compound & symmetry & system & method & result \\
\hline
CdIn$_{2}$SnAs$_{4}$ & I$\bar{4}$2m & interstitial H ($\mathrm{H_{i}}$) & the study of a defect (r2SCAN, against HSE06's band edges) & defect's formation energy in mid-gap, under the growth that favours it 1.05 eV \\
MgAl$_{2}$SiN$_{4}$ & Pc & interstitial F ($\mathrm{F_{i}}$) & the study of a defect (r2SCAN, against HSE06's band edges, with one trapped carrier's self-interaction removed) & defect's formation energy in mid-gap, under the growth that favours it 3.20 eV; mid-gap cost of interstitial F from its element -1.66 eV \\
AlTiSbO$_{6}$ & P4$_{2}$nm & interstitial F ($\mathrm{F_{i}}$) & the study of a defect (r2SCAN, against HSE06's band edges) & defect's formation energy in mid-gap, under the growth that favours it 3.96 eV; mid-gap cost of interstitial F from its element 1.20 eV \\
CuGa2TaN4 & Pmn21 & interstitial H & the study of a defect (r2SCAN, against HSE06's band edges) & defect's formation energy in mid-gap, under the growth that favours it 1.02 eV \\
Li$_{3}$Ag$_{2}$AuGa$_{6}$O$_{12}$ & P$\bar{3}$1m & substitutional Zn impurity at the Ga site ($\mathrm{Zn_{Ga}}$) & the study of a defect (r2SCAN, against HSE06's band edges) & defect's formation energy in mid-gap, under the growth that favours it -0.08 eV \\
AlPoI & Pnma & substitutional Be impurity at the Al site ($\mathrm{Be_{Al}}$) & the study of a defect (r2SCAN+rVV10, against HSE06's band edges, with one trapped carrier's self-interaction removed) & defect's formation energy in mid-gap, under the growth that favours it 0.58 eV; peak energy of the acceptor's emission 1.63 eV \\
ordered CuAlTe$_{0.25}$S$_{1.75}$ & P1 & interstitial H ($\mathrm{H_{i}}$) & the study of a defect (r2SCAN, against HSE06's band edges) & defect's formation energy in mid-gap, under the growth that favours it 1.04 eV \\
Zn$_{2}$Ge$_{3}$O$_{8}$ & P4$_{3}$32 & vacant O site ($\mathrm{Va_{O}}$) & the study of a defect (r2SCAN, against HSE06's band edges) & defect's formation energy in mid-gap, under the growth that favours it 0.89 eV \\
CuBe$_{2}$InTe$_{4}$ & I$\bar{4}$2m & interstitial H ($\mathrm{H_{i}}$) & the study of a defect (r2SCAN, against HSE06's band edges) & defect's formation energy in mid-gap, under the growth that favours it 1.80 eV \\
CuSi$_{2}$BN$_{4}$ & Pmn2$_{1}$ & substitutional Fe impurity at the B site ($\mathrm{Fe_{B}}$) & the study of a defect (r2SCAN, against HSE06's band edges) & defect's formation energy in mid-gap, under the growth that favours it 0.88 eV \\
Cu$_{2}$ThTi$_{2}$O$_{7}$ & C2/m & vacant Cu site ($\mathrm{Va_{Cu}}$) & the study of a defect (r2SCAN, against HSE06's band edges) & defect's formation energy in mid-gap, under the growth that favours it 0.23 eV \\
CuHgBeAlTe$_{4}$ & I$\bar{4}$ & interstitial H ($\mathrm{H_{i}}$) & the study of a defect (r2SCAN+rVV10, against HSE06's band edges) & defect's formation energy in mid-gap, under the growth that favours it 1.66 eV \\